Calculated properties

* (001) ordered Ta0.2Nb0.8 surface [I4/m], t_film = 6.5 Å: HSE06 hybrid DFT mean density of states in a window of roughly ±0.2 eV centred on EF 1.104 states/eV per atom
* MoS4V [C2/m], sheet, 1 layer thick: optB88-vdW mean density of states in a window of roughly ±0.2 eV centred on EF 0.516 states/eV per atom